Compound & Case & Functional & Remark & Result \\
\hline
amorphous GeO2 & reaction Ge-O + NH3 → Ge-NH2 + H-O of one molecule with one Ge-O bond, at one 1.77 Å bond picked as typical, with the attacked Ge bonded to 4 O, and the leaving O to 2 Ge at an angle of 113° to the bond, with the molecule beside it, before it reacts & r²SCAN+rVV10 & a learned potential made the glass; other bonds change too & q_Bader(attacked Ge) 2.47 e; Bader charge on the leaving O atom -1.23 e; atoms-in-molecules (AIM) net charge of the molecule's nitrogen -1.24 e; QTAIM charge of the transferred H atom 0.49 e \\
vitreous GeSe & reaction Ge-Ge + HF → Ge-F + H-Ge of one molecule with one Ge-Ge bond, at one 2.5 Å bond picked for a low product, with the attacked Ge bonded to 3 Se and 1 Ge, and the leaving Ge to 4 Ge at angles of 82°, 107° and 112° to the bond, before the molecule comes & r²SCAN+rVV10 & a learned potential made the glass & q_Bader(attacked Ge) 0.71 e; Bader charge on the leaving Ge atom 0.08 e \\